{"compound": "Mg3STe2", "space_group": "Imm2, No. 44", "method": "AK13", "remark": "doubtful", "conduction-band effective mass [mₑ]": 0.58}